Calculated properties

diamond cubic Si, interstitial hafnium atom, charge 0, spin 1, about C3v symmetry, nucleus: Si with 4 Si at 2.33 to 2.35 Å, 4.54 Å from the atom with the most spin, mean of 6 alike by DD-PBE0 on HSE06 geometries (remark: the ground state is unsure; sensitive to the k-mesh; the isotropic part lacks core polarization) → isotropic ²⁹Si hyperfine coupling a -11.2 MHz, axial ²⁹Si hyperfine coupling b (A∥ = a + 2b) -0.12 MHz
4H-SiC (space group P63mc), vacancy of C, 4H polytype, charge +1, spin 1/2, on the quasi-cubic site of C, about Cs symmetry, nucleus: Si with 3 C at 1.86 to 1.91 Å, 3.04 Å from the atom with the most spin by PBEsol on HSE06 geometries (remark: the isotropic part lacks core polarization) → isotropic ²⁹Si hyperfine coupling a -97.1 MHz, axial ²⁹Si hyperfine coupling b (A∥ = a + 2b) -12.4 MHz